Simulation summary

Q: What does harmonic transition-state theory on optB88-vdW//rev-vdW-DF2 give for the reaction Ti(N(CH3)2)(Cp)* → Ti(N(CH3)2)* + (Cp)* on Si-terminated C54-TiSi2(111) (remark: the same calculation in rev-vdW-DF2 missed its lab check on barriers; no saddle, and the path may rise further)?
A: The log10 of the rate constant of the forward reaction in s⁻¹ at 200 °C is -4.0, the log10 of the rate constant of the forward reaction in s⁻¹ at 300 °C is -1.0 and the log10 of the rate constant of the forward reaction in s⁻¹ at 400 °C is 1.2.

Q: What does harmonic transition-state theory on RPBE//rev-vdW-DF2 give for WO(C2H5)Cl3(ads) → WOCl3(ads) + C2H5(ads) on W(110) (remark: a lower path, on which other bonds change too, may exist; only an estimate, as no saddle converged)?
A: The log10 of the rate constant of the forward reaction in s⁻¹ at 200 °C is 1.0, the log10 of the rate constant of the forward reaction in s⁻¹ at 300 °C is 2.9, the log10 of the rate constant of the forward reaction in s⁻¹ at 400 °C is 4.3 and the log10 of the reverse rate constant in s⁻¹ at 300 °C, per site at unit coverages is -7.5.

Q: What does harmonic transition-state theory on RPBE//rev-vdW-DF2 give for the reaction Ta(NH2)Cp(CO)* → TaCp(NH)(CO)* + H* on N-terminated ε-TaN(10-11)?
A: The log10 of the rate constant of the forward reaction in s⁻¹ at 200 °C is 3.0, the log10 of the rate constant of the forward reaction in s⁻¹ at 300 °C is 4.8, the log10 of the rate constant of the forward reaction in s⁻¹ at 400 °C is 6.1 and the log10 of the reverse rate constant in s⁻¹ at 300 °C, per site at unit coverages is -1.4.

Q: What does harmonic transition-state theory on rev-vdW-DF2 give for Mo(OH)* + H* → Mo* + H2O* on Mo(111) (remark: this method missed its lab check on barriers; the saddle is only one stage's, and another may be higher; DFT didn't follow the whole path)?
A: The log10 of the forward rate coefficient in s⁻¹ per surface site at 200 °C, for unit coverages of the reactants is -5.8, the log10 of the forward rate coefficient in s⁻¹ per surface site at 300 °C, for unit coverages of the reactants is -2.4, the log10 of the forward rate coefficient in s⁻¹ per surface site at 400 °C, for unit coverages of the reactants is -0.1 and the log10 of the reverse rate constant in s⁻¹ at 300 °C, per site at unit coverages is 9.8.

Task: estimate the harmonic transition-state theory on RPBE//rev-vdW-DF2 result for SiIN(C(CH3)(NCH3))(CH3)(a) fragmentation to SiN(C(CH3)(NCH3))(CH3)(a) + I(a) on (011)-oriented IrSi with a terminating layer of Si (axes chosen so that b < a < c).
Answer: log10 of the rate constant of the forward reaction in s⁻¹ at 200 °C 7.9, log10 of the rate constant of the forward reaction in s⁻¹ at 300 °C 8.8, log10 of the rate constant of the forward reaction in s⁻¹ at 400 °C 9.5 and log10 of the reverse rate constant in s⁻¹ at 300 °C, per site at unit coverages 4.6

Q: What does harmonic transition-state theory on optB88-vdW//rev-vdW-DF2 give for CH3C(CH)OH* → CH3C(CH)O* + H* on Cu(111) (remark: the same calculation in rev-vdW-DF2 missed its lab check on barriers)?
A: The log10 of the rate constant of the forward reaction in s⁻¹ at 200 °C is 6.0, the log10 of the rate constant of the forward reaction in s⁻¹ at 300 °C is 7.2, the log10 of the rate constant of the forward reaction in s⁻¹ at 400 °C is 8.1 and the log10 of the reverse rate constant in s⁻¹ at 300 °C, per site at unit coverages is 5.5.

Q: What does harmonic transition-state theory on r2SCAN+rVV10//rev-vdW-DF2 give for CCH2CHCCCH2CHC* → CCHCH2CCCHCHC* + H* on Ir(111) (remark: the same calculation in rev-vdW-DF2 missed its lab check on barriers)?
A: The log10 of the rate constant of the forward reaction in s⁻¹ at 200 °C is 4.1, the log10 of the rate constant of the forward reaction in s⁻¹ at 300 °C is 5.8, the log10 of the rate constant of the forward reaction in s⁻¹ at 400 °C is 6.9 and the log10 of the reverse rate constant in s⁻¹ at 300 °C, per site at unit coverages is 2.5.

Q: What does harmonic transition-state theory on optB88-vdW//rev-vdW-DF2 give for the reaction SiCH3* + H* → CH4* + Si* on Si-terminated hexagonal MoSi2(10-11) (remark: the same calculation in rev-vdW-DF2 missed its lab check on barriers)?
A: The log10 of the forward rate coefficient in s⁻¹ per surface site at 200 °C, for unit coverages of the reactants is -9.7, the log10 of the forward rate coefficient in s⁻¹ per surface site at 300 °C, for unit coverages of the reactants is -5.7, the log10 of the forward rate coefficient in s⁻¹ per surface site at 400 °C, for unit coverages of the reactants is -2.9 and the log10 of the reverse rate constant in s⁻¹ at 300 °C, per site at unit coverages is -4.2.

Task: estimate the harmonic transition-state theory on rev-vdW-DF2 result for the reaction Ni(EtCp)* → Ni* + (EtCp)* on Si-terminated NiSi2(111) (remark: this method missed its lab check on barriers).
Answer: log10 of the rate constant of the forward reaction in s⁻¹ at 200 °C 5.7, log10 of the rate constant of the forward reaction in s⁻¹ at 300 °C 6.9, log10 of the rate constant of the forward reaction in s⁻¹ at 400 °C 7.8 and log10 of the reverse rate constant in s⁻¹ at 300 °C, per site at unit coverages 9.3

Task: estimate the harmonic transition-state theory on r2SCAN+rVV10//rev-vdW-DF2 result for the dissociation of adsorbed NH into adsorbed H and N on Si-terminated tetragonal WSi2(112) (remark: the same calculation in rev-vdW-DF2 missed its lab check on barriers; the surface itself rearranges).
Answer: log10 of the rate constant of the forward reaction in s⁻¹ at 200 °C 0.5, log10 of the rate constant of the forward reaction in s⁻¹ at 300 °C 2.8, log10 of the rate constant of the forward reaction in s⁻¹ at 400 °C 4.4 and log10 of the reverse rate constant in s⁻¹ at 300 °C, per site at unit coverages 0.3

Q: What does harmonic transition-state theory on optB88-vdW//rev-vdW-DF2 give for the decomposition of surface-bound Ta(CH3)3 to surface-bound Ta(CH3)2 and CH3 on silicon-terminated TaSi2(10-12) (remark: the same calculation in rev-vdW-DF2 missed its lab check on barriers; the surface itself rearranges)?
A: The log10 of the rate constant of the forward reaction in s⁻¹ at 200 °C is 9.1, the log10 of the rate constant of the forward reaction in s⁻¹ at 300 °C is 9.9 and the log10 of the rate constant of the forward reaction in s⁻¹ at 400 °C is 10.5.

Task: estimate the harmonic transition-state theory on rev-vdW-DF2 result for CH3* → CH2* + H* on Rh(111) (remark: this method missed its lab check on barriers).
Answer: log10 of the rate constant of the forward reaction in s⁻¹ at 200 °C 9.6, log10 of the rate constant of the forward reaction in s⁻¹ at 300 °C 10.2, log10 of the rate constant of the forward reaction in s⁻¹ at 400 °C 10.6 and log10 of the reverse rate constant in s⁻¹ at 300 °C, per site at unit coverages 7.9